We ran r²SCAN + one-dimensional multiphonon theory with HSE06 coupling on the point defect W$_{Hf}$ in m-HfO$_{2}$ (total spin moment of 0 μB in the +2 charge state and 1 μB in the +1 charge state) (remark: other routes probably dominate; such values missed their lab check badly, and real capture can be far faster) and found that its electron capture cross section by direct multiphonon emission at 300 K for the defect in charge state +2 is 2.3e-19 cm².

When the Ge$_{Si}$-V$_{Si}$ associate in diamond cubic Si (space group Fd$\bar{3}$m) (N↑ − N↓ equivalent to 1 μB at q = -1 and 0 μB at q = -2, higher-lying local minimum at q = -1) is calculated with HSE06 + one-dimensional multiphonon theory (remark: one vibration describes it poorly; such values missed their lab check badly, and real capture can be far faster), the electron capture cross section by direct multiphonon emission at 300 K for the defect in charge state -1 is 1.6e-17 cm², the electron capture cross section by direct multiphonon emission at 150 K for the defect in charge state -1 is 7.8e-19 cm², the electron capture cross section by direct multiphonon emission at 450 K for the defect in charge state -1 is 4.2e-17 cm², the C$_{n}$ (300 K, direct multiphonon capture, defect charge q = -1 before capture) is 3.3e-10 cm³/s and the thermal activation energy of σ$_{n}$ near 300 K, electron capture at q = -1 is 0.08 eV.

When the point defect H$_{i}$ in 4H-SiC (N↑ − N↓ equivalent to 1 μB at q = 0 and 0 μB at q = -1, higher-lying local minimum at q = -1) is calculated with HSE06 + one-dimensional multiphonon theory (remark: one charge is never the lowest (negative U); other routes probably dominate; such values missed their lab check badly, and real capture can be far faster), the direct NMP hole capture cross section, 300 K, charge state -1 is 3.8e-19 cm², the direct NMP hole capture cross section, 150 K, charge state -1 is 6.3e-19 cm², the direct NMP hole capture cross section, 450 K, charge state -1 is 3.4e-19 cm², the direct multiphonon hole capture coefficient at 300 K for the defect in charge state -1 is 3.5e-12 cm³/s and the E$_{a}$ of the hole-capture cross-section σ$_{p}$(T) around 300 K (initial charge state q = -1) is -0.01 eV.

We ran HSE06 + one-dimensional multiphonon theory on the point defect Ir$_{Al}$ in α-Al$_{2}$O$_{3}$ (space group R$\bar{3}$c) (total spin moment of 1 μB in the +1 charge state and 0 μB in the 0 charge state) (remark: such values missed their lab check badly, and real capture can be far faster) and found that its direct NMP hole capture cross section, 300 K, charge state 0 is 3.2e-19 cm², its direct NMP hole capture cross section, 150 K, charge state 0 is 3.5e-19 cm², its direct NMP hole capture cross section, 450 K, charge state 0 is 4.7e-19 cm², its direct multiphonon hole capture coefficient at 300 K for the defect in charge state 0 is 2.6e-12 cm³/s and its E$_{a}$ of the hole-capture cross-section σ$_{p}$(T) around 300 K (initial charge state q = 0) is 0.01 eV.

We ran HSE06 + one-dimensional multiphonon theory on the Sc$_{Ga}$-V$_{Ga}$ associate in wurtzite GaN (space group P6$_{3}$mc) (total spin moment of 2 μB in the +1 charge state and 3 μB in the 0 charge state) (remark: may be a broken-symmetry spin state; the spin is unsure; the pair isn't bound at some charges; other routes probably dominate; such values missed their lab check badly, and real capture can be far faster) and found that its direct NMP hole capture cross section, 300 K, charge state 0 is 4.1e-17 cm², its direct NMP hole capture cross section, 150 K, charge state 0 is 6e-17 cm², its direct NMP hole capture cross section, 450 K, charge state 0 is 3.1e-17 cm², its direct multiphonon hole capture coefficient at 300 K for the defect in charge state 0 is 4.1e-10 cm³/s and its E$_{a}$ of the hole-capture cross-section σ$_{p}$(T) around 300 K (initial charge state q = 0) is -0.02 eV.

When vanadium (V, which isn't a vacancy) on Ga's site in InGaZnO4 (space group P2/m) (with its cations ordered, net spin 0 μB at charge +2 and 1 μB at charge +1) is calculated with HSE06 + one-dimensional multiphonon theory (remark: depends on where the coupling is taken; such values missed their lab check badly, and real capture can be far faster), the direct NMP hole capture cross section, 300 K, charge state +1 is 3.2e-21 cm², the direct NMP hole capture cross section, 150 K, charge state +1 is 2.4e-22 cm², the direct NMP hole capture cross section, 450 K, charge state +1 is 1.1e-20 cm², the direct multiphonon hole capture coefficient at 300 K for the defect in charge state +1 is 2.6e-14 cm³/s and the E$_{a}$ of the hole-capture cross-section σ$_{p}$(T) around 300 K (initial charge state q = +1) is 0.09 eV.

When the point defect V$_{Zr}$ in ZrHfO$_{4}$ (space group Pc) (total spin moment of 1 μB in the -1 charge state and 0 μB in the -2 charge state) is calculated with HSE06 + one-dimensional multiphonon theory (remark: the carrier changes its orbital on the way; the host also self-traps holes; from an extrapolated curve; near or past the s-wave limit, so it only shows fast capture; such values missed their lab check badly, and real capture can be far faster), the direct NMP hole capture cross section, 300 K, charge state -2 is 1.8e-13 cm², the direct NMP hole capture cross section, 150 K, charge state -2 is 3.4e-13 cm², the direct NMP hole capture cross section, 450 K, charge state -2 is 1.2e-13 cm², the direct multiphonon hole capture coefficient at 300 K for the defect in charge state -2 is 1.4e-06 cm³/s and the E$_{a}$ of the hole-capture cross-section σ$_{p}$(T) around 300 K (initial charge state q = -2) is -0.02 eV.

We ran HSE06 + one-dimensional multiphonon theory on the point defect Ge$_{i}$ in zinc-blende SiGe (space group F$\bar{4}$3m) (chemically ordered alloy, total spin moment of 1 μ_B in the +1 charge state and 0 μ_B in the 0 charge state, with the +1 state in a metastable geometry) (remark: one charge is never the lowest (negative U); the same atoms are lower as another defect; one vibration describes it poorly; such values missed their lab check badly, and real capture can be far faster) and found that its direct NMP hole capture cross section, 300 K, charge state 0 is 3.5e-15 cm², its direct NMP hole capture cross section, 150 K, charge state 0 is 1.5e-15 cm², its direct NMP hole capture cross section, 450 K, charge state 0 is 4.1e-15 cm², its direct multiphonon hole capture coefficient at 300 K for the defect in charge state 0 is 6.1e-08 cm³/s and its E$_{a}$ of the hole-capture cross-section σ$_{p}$(T) around 300 K (initial charge state q = 0) is 0.02 eV.

We ran HISS + one-dimensional multiphonon theory with HSE06 coupling on the point defect V$_{Zr}$ in monoclinic ZrO$_{2}$ (space group P2$_{1}$/c) (N↑ − N↓ equivalent to 1 μB at q = -1 and 0 μB at q = -2, higher-lying local minimum at q = -1) (remark: one charge is never the lowest (negative U); depends on where the coupling is taken; such values missed their lab check badly, and real capture can be far faster) and found that its electron capture cross section by direct multiphonon emission at 300 K for the defect in charge state -1 is 2.2e-23 cm².

We ran DD-r²SCAN + one-dimensional multiphonon theory with HSE06 coupling on the point defect Ru$_{Ga}$ in ZB GaAs (total spin moment of 1 μB in the 0 charge state and 2 μB in the -1 charge state) (remark: the spin is unsure; from an extrapolated curve; depends on where the coupling is taken; such values missed their lab check badly, and real capture can be far faster) and found that its electron capture cross section by direct multiphonon emission at 300 K for the defect in charge state 0 is 3.9e-19 cm².

We ran HSE06 + one-dimensional multiphonon theory on the point defect Cr$_{Si}$ in β-Si$_{3}$N$_{4}$ (total spin moment of 1 μB in the +1 charge state and 2 μB in the 0 charge state) (remark: such values missed their lab check badly, and real capture can be far faster) and found that its direct NMP hole capture cross section, 300 K, charge state 0 is 3.1e-17 cm², its direct NMP hole capture cross section, 150 K, charge state 0 is 4.6e-17 cm², its direct NMP hole capture cross section, 450 K, charge state 0 is 2.4e-17 cm², its direct multiphonon hole capture coefficient at 300 K for the defect in charge state 0 is 3.6e-10 cm³/s and its E$_{a}$ of the hole-capture cross-section σ$_{p}$(T) around 300 K (initial charge state q = 0) is -0.02 eV.

We ran HSE06 + one-dimensional multiphonon theory on the point defect C$_{O}$ in monoclinic Ga$_{2}$O$_{3}$ (at the O site with 3 Ga neighbors (average distance 1.87 Å), spin moment 1 μB in the +5 charge state and 0 μB in the +4 charge state) (remark: it has rearranged away from the named sites; the same atoms are lower as another defect; an unsure charge correction; one vibration describes it poorly; other routes probably dominate; depends on where the coupling is taken; such values missed their lab check badly, and real capture can be far faster) and found that its electron capture cross section by direct multiphonon emission at 300 K for the defect in charge state +5 is 2.9e-19 cm², its electron capture cross section by direct multiphonon emission at 150 K for the defect in charge state +5 is 2.2e-19 cm², its electron capture cross section by direct multiphonon emission at 450 K for the defect in charge state +5 is 7.7e-19 cm², its C$_{n}$ (300 K, direct multiphonon capture, defect charge q = +5 before capture) is 6.4e-12 cm³/s and its thermal activation energy of σ$_{n}$ near 300 K, electron capture at q = +5 is 0.04 eV.